With PBEsol, we obtain for TiSiC2 (P3m1) a lowest zone-center optical phonon frequency (negative if imaginary) of 200.3 cm⁻¹. With LDA, we obtain for disodium peroxide (Immm) a hole effective mass (harmonic mean over directions) of 2.583 mₑ.